Task: estimate the r2SCAN + Boltzmann transport with a constant mean free path result for Heusler ScNi2Sn (r2SCAN-relaxed structure) (remark: this method missed its lab check).
Answer: apparent carrier concentration from the magnitude of the mean Hall coefficient at 295 K 3.09 ×10²² cm⁻³ and carrier Hall mobility normalised to a mean free path of 1 nm at 295 K 1.55 cm²/(V s)

Task: estimate the r2SCAN with HSE06 band edges result for the point defect Sn_As in aluminum arsenide (remark: a charge may not be stable; this method missed its lab check).
Answer: highest stable defect charge state 2 e

Task: estimate the PBE0-D3(BJ) result for gaseous [Zr(SiH3)4]2 (remark: a species has a lower, rearranged form).
Answer: electric dipole moment 3.65 D, ε_HOMO -6.11 eV, calculated HOMO–LUMO gap 3.08 eV, vibrational zero-point energy 516.2 kJ/mol, S°(298 K) 690 J/(mol K) and harmonic wavenumber of the most intense infrared absorption 837 cm-1

Task: estimate the PBEsol on rescaled r2SCAN geometries result for an unsupported (0001) film with a thickness of 1.71 nm, made of ruthenium (#194) (thickness: 8 atomic layers, adsorbate: N (ordered, top side only), coverage: 7.9 atoms/nm²) (remark: this method missed its lab check on elements' work functions).
Answer: WF (avg. of top and bottom faces) 5.51 eV

Task: estimate the HSE06 ΔSCF on r2SCAN+rVV10 geometries result for a Si atom (in C3H9NSi; bonded to N and C, and to O of the surface) of the adsorbed product of the step O-SiMe2(NMe2)* + H → O-SiMe(NMe2)* + CH4 (earlier: SiMe2(NMe2)2 binds at O-H and loses NMe2 as HNMe2) on α-cristobalite SiO2(101) with 4.9 Q³ silanols/nm² (adsorbed at an areal density of 0.61/nm²) (remark: its lab check passed, but had no case like this; the product may have lower forms).
Answer: silicon 2p3/2 ionisation energy referred to the adsorbate-free surface's vacuum level after calibration against a single measured line 107.10 eV and Si 2p3/2 binding energy shift relative to the substrate peak -1.59 eV

Task: estimate the DD-r2SCAN result for the point defect Ti_Hf in polar orthorhombic hafnium oxide (#29) (net spin moment: 2 μB for charge +2, 1 μB for charge +1) (remark: the same atoms are lower as another defect; from an extrapolated curve; such values missed their lab check).
Answer: reorganization energy in charge state +2, from the optimized geometry of charge state +1 1.29 eV and Huang-Rhys parameter for charge state +2, from the relaxed geometry of charge state +1 41

Task: estimate the DFT (r2SCAN) result for Cu substituting for Ir at the Σ5 (310)[001] symmetric tilt grain boundary in CsCl-type IrAl (substituting for Ir 2.1 Å from the boundary plane, one solute atom per 0.85 nm²) (remark: not checked against measurements).
Answer: E_seg vs. substitutional solute in bulk IrAl (E_seg < 0: segregation favored) 0.09 eV

Q: What does DFT (r2SCAN) give for glassy Ru46W28N26 (equal spin-up and spin-down densities imposed) (remark: not checked against measurements; a learned potential made the glass)?
A: The density (ρ) is 13.04 g cm⁻³ and the density of states at the Fermi level is 0.58 states/(eV atom).

Task: estimate the scalar-relativistic r2SCAN result for a neutral Te atom interacting with a neutral Pb atom in vacuum (pair energy minus the sum of the isolated-atom energies, lowest state found) (remark: not checked against measurements).
Answer: interaction energy at a separation of 0.9 Å 590.0 eV, interaction energy at a separation of 1 Å 374.3 eV and interaction energy at a separation of 1.1 Å 239.3 eV

Task: estimate the r2SCAN on r2SCAN+rVV10 geometries result for a surface Si atom (bonded to 3 N, and to N of the adsorbate; 0.1 Å below the adsorbate-free surface's top heavy atom) beside the adsorbed product of the step Hf(NEtMe)4 → Hf(NEtMe)3* + NEtMe* on bare (0001) face of beta-Si3N4 (adsorbed at an areal density of 0.67/nm²) (remark: the surface is metastable, as it has a lower form; the product may have lower forms).
Answer: ground-state Bader charge of Si 3.06 e and final-state Bader charge of Si, including the core-hole charge 2.99 e

Task: estimate the r2SCAN+rVV10 result for BaTiO3 (perovskite, 8 f.u. cell, 6 Sn in place of Ti) (single stress-free SQS cell, P4mm) (remark: not checked against measurements).
Answer: O contribution to the valence band maximum 0.99, Sn weight at the conduction band minimum (CBM) 0.52, O weight at the conduction band minimum (CBM) 0.37 and Ti weight at the conduction band minimum (CBM) 0.11

Q: What does RPBE//r2SCAN+rVV10 give for the reaction NH3 → NH2* + H* (dissociative adsorption) on adsorbate-free Ir(111) (slab model with a 1.02 nm² lateral cell) (remark: not checked against measurements)?
A: The adsorption energy before reaction, E(adsorbed) − E(separated) is -0.67 eV and the reaction energy from separated reactants to product is -0.11 eV.

Task: estimate the rev-vdW-DF2 result for the reaction CH2C* → CHC* + H* on Al-terminated Al3Ta(110) (remark: not checked against measurements).
Answer: ΔEr (each adsorbed species calculated separately) 0.80 eV

Q: What does LAK on r2SCAN geometries give for an O atom (bonded to 1 In, 1 Ga and 1 Zn; to 1 In, 2 Ga and 1 Zn without the defect; 2.70 Å from the defect) at interstitial H (charge -1; as H on metal; nearest metals Ga at 1.6 Å, Zn at 1.7 Å, In at 2.9 Å, Zn at 3.0 Å and Zn at 3.5 Å) in am-InGaZnO4 (remark: such values missed their lab check; a learned potential made the glass; usually not the lowest form at this charge; includes a lasting rearrangement of the glass)?
A: The C_Q(¹⁷O) is 3.78 MHz.

Task: estimate the HSE06 (relaxed in HSE06) result for an interstitial N2 molecule in amorphous In-Ga-Zn oxide (In:Ga:Zn = 1:3:2) (site-averaged next to voids, Fermi level at Ec, reference state: gaseous N2) (remark: a learned potential made the glass; not checked against measurements; without dispersion).
Answer: formation energy in charge state 0 1.31 eV

Task: estimate the r2SCAN+rVV10//rev-vdW-DF2 result for cyclo[CH(O)CH2CHCHCHCH2CH2CH]* on Cu(111) (remark: the same calculation in rev-vdW-DF2 missed its lab check).
Answer: E_form (ref. H2O(g), CH4(g), H2(g)) 9.38 eV